Calculated properties

Compound & System & Theory & Remark & Result \\
\hline
indium-doped wurtzite AlN (33.3% of cation sites) & (0001) film, biaxial strain ε = -3%, one quasi-random cation arrangement in an Al$_{32}$In$_{16}$N$_{48}$ cell & LDA & not checked against measurements & open-circuit longitudinal sound velocity along the c axis 8.88 km/s \\
gaseous 4-methylamino-3-penten-2-one (Hacnac) & C atom (bonded to 3 H and C; C-C 1.51 Å), isolated molecule & r2SCAN ΔSCF on r2SCAN+rVV10 geometries & - & carbon 1s ionisation energy referred to the vacuum level and calibrated against one measured line 290.18 eV; C 1s XPS peak shift in binding energy, referenced to C with 4 bonded H neighbours in CH$_{4}$ vapour -0.66 eV; initial-state component of the C 1s binding energy shift with respect to C coordinated by 4 H atoms in gaseous CH$_{4}$ 0.10 eV; final-state contribution to the C 1s core-level shift relative to C bonded to 4 H in gas-phase CH$_{4}$ -0.76 eV \\
reactant complex of the gas-phase oxidative addition Ru(dmbd)(CO)2 + HCl → RuH(dmbd)Cl(CO)2 & singlet; dmbd: 2,3-dimethylbutadiene & ωB97X-D3(BJ) & - & entropy relative to the separated reactants at 298 K and 1 bar -134.0 J/(mol K); net charge of the first reactant fragment from Hirshfeld population analysis -0.17 e \\
oxygen vacancy (V_O) in the vicinity of the Al$_{2}$O$_{3}$/Al$_{0.25}$Ga$_{0.75}$N(0001) interface & N-face (000-1) Al$_{0.25}$Ga$_{0.75}$N/a-Al$_{2}$O$_{3}$ interface 2, site 1.1 Å into the Al$_{2}$O$_{3}$, bonded to 3 Al, E$_{F}$ = E$_{VBM}$ of Al$_{0.25}$Ga$_{0.75}$N, μ from O$_{2}$ molecules & r²SCAN & one site in one model; the defect moves or rebonds away from this site; not converged with the cell's size; not checked against measurements & defect formation energy in charge state -2 13.10 eV \\